DFT results

## near-interfacial V_O defect with one N atom added, a-SiO2 on a-InGaZnO4, 0.8 Å from interface 1 on the amorphous InGaZnO4 side
HSE results
remark: one site in one model; one charge is only metastable; the glass itself may hold the carrier; includes a wider rearrangement of the stack; an unsure charge correction; this method missed its lab check
thermodynamic transition level ε(+5/+4) relative to the valence band maximum of amorphous InGaZnO4: 3.00 eV